In2Sb2TeSe5 (Pm) by BEEF-vdW → volume per atom 30.3 A^3/atom
Al<sub>3</sub>Cu<sub>6</sub>MoTa<sub>2</sub> (Cmmm) by DFT-PBEsol → polycrystalline longitudinal elastic wave velocity v<sub>l</sub> 5.453 km s⁻¹, isotropic aggregate V<sub>S</sub> 2.942 km s⁻¹, elastic-constant Debye temperature T<sub>D</sub> 411.9 K
ZnMgO<sub>2</sub> (P4/mmm), uniaxial ε_[110] = +3%, ε<sub>⊥</sub> = 0 by rigid-ion Morse (force field) → E(ε) − E(0) 6.889 meV per atom, axial stress under uniaxial loading (tensile positive) 7.354 GPa
Au<sub>2</sub>RbKCs<sub>2</sub>P<sub>2</sub> (Pm), at p = 4 GPa by SevenNet-l3i5 (machine-learned potential) (remark: without LO-TO splitting) → top zone-centre optical mode 327 cm⁻¹
AlIn<sub>4</sub>CuTe<sub>8</sub> (P-42m) by HSEsol → volume per atom 32.8 A^3/atom
η-Ti<sub>3</sub>N<sub>2</sub> by mBEEF → density of electronic states g(E) within roughly 0.2 eV on either side of the Fermi level 0.358 states/eV per atom
ZnCd<sub>5</sub>S<sub>4</sub>Te<sub>2</sub> (P3m1) by PET-OMat-S (machine-learned potential) → min. optical phonon freq. at Γ (imag. as negative) 23.54 cm⁻¹
AuPtLaAl (R3m) by HSE12s → density of electronic states g(E) within roughly 0.2 eV on either side of the Fermi level 0.510 states/eV per atom, average v<sub>F</sub> 6.520 10⁵ m/s
GaZnNi (Amm2) by HSE12s → volume per atom 14.9 A^3/atom
Ca<sub>3</sub>SrGe<sub>2</sub>O<sub>8</sub> (Pm), in the SrCa<sub>3</sub>Sn<sub>2</sub>O<sub>8</sub> lattice by MACE-MPA-0 (machine-learned potential) (remark: without LO-TO splitting) → top zone-centre optical mode 566 cm⁻¹
Sb2OSeS (P1, No. 1) by r²SCAN+D3(BJ) → effective mass of electrons 0.22 mₑ
SnPb<sub>2</sub>Mg<sub>2</sub>S<sub>5</sub> (R3m), uniaxial strain ∥ [0001]: +1.2% by MACE-MPA-0 (machine-learned potential) → E(ε) − E(0) 0.753 meV per atom, axial stress under uniaxial loading (tensile positive) 0.889 GPa
CuAuMg6Zn4 (Imm2) by DFT-r2SCAN → mean nearest-neighbour (NN) distance of copper for a coordination number of 12 2.837 angstrom
MgPb<sub>4</sub>TeSe<sub>4</sub> (I4/m) by DFT-PBEsol → min. optical phonon freq. at Γ (imag. as negative) 39.44 cm⁻¹
Mg<sub>3</sub>BN<sub>3</sub> (P4/mmm), (001)-plane biaxial strain: +2% by revPBE0 → theoretical electronic band gap 1.80 eV
BaSrPt2Ge6 (Amm2), -1.5% uniaxial strain along [001] by SOGGA → density of electronic states g(E) within roughly 0.2 eV on either side of the Fermi level 0.317 states/eV per atom